First-principles data

tetragonal Al2MgGeN4 (space group I-42m) | derived from r²SCAN and from AFQMC on cohesion (with the RPA's size correction) | cohesive energy per unit volume (AFQMC) 0.4682 eV/Å³
trigonal Ca2SrO3 (space group P-3m1) | derived from r²SCAN and from AFQMC on cohesion (with the RPA's size correction) | cohesive energy per unit volume (AFQMC) 0.3616 eV/Å³
schiavinatoite (NbBO4) | derived from r²SCAN and from AFQMC on cohesion (with the RPA's size correction) | cohesive energy per unit volume (AFQMC) 0.7677 eV/Å³
reidite (ZrSiO4) | derived from r²SCAN and from AFQMC on cohesion (with the RPA's size correction) | cohesive energy per unit volume (AFQMC) 0.7148 eV/Å³
rhombohedral Na2SnB2O6 (space group R-3) | derived from r²SCAN and from AFQMC on cohesion (with the RPA's size correction) | cohesive energy per unit volume (AFQMC) 0.507 eV/Å³
tetragonal HgTl2SiSe4 (space group I-42m) | derived from r²SCAN and from AFQMC on cohesion (with the RPA's size correction) | cohesive energy per unit volume (AFQMC) 0.1094 eV/Å³
Mg5SeS4 (space group I4/mmm) | derived from r²SCAN and from AFQMC on cohesion (with the RPA's size correction) | cohesive energy per unit volume (AFQMC) 0.216 eV/Å³
half-Heusler ZnLiP | derived from r²SCAN and from AFQMC on cohesion (with the RPA's size correction) | cohesive energy per unit volume (AFQMC) 0.1826 eV/Å³
chalcopyrite MgGeAs2 | derived from r²SCAN and from AFQMC on cohesion (with the RPA's size correction) | cohesive energy per unit volume (AFQMC) 0.1306 eV/Å³
B1 PbS | derived from r²SCAN and from AFQMC on cohesion (with the RPA's size correction) | cohesive energy per unit volume (AFQMC) 0.1417 eV/Å³